Calculations on the reaction Ge-Se + H2 → Ge-H + H-Se of one molecule with one Ge-Se bond in glassy GeSe (at a single Ge–Se bond (length 2.4 Å) picked for a low-lying product, the Ge attacked having 4 Se bonded and the Se leaving having 2 Ge, angled 94° to the bond, molecule beside it, pre-reaction) with r²SCAN+rVV10 (remark: a learned potential made the glass) yield a distance between the attacked Ge and the leaving Se of 2.39 Å, an interatomic distance from the attacked Ge center to the attacking H of the reacting molecule of 3.67 Å, an internuclear distance r between the attacking and transferred H atoms of the molecule of 0.75 Å and an internuclear distance r from the migrating H to the leaving-group Se of 3.43 Å.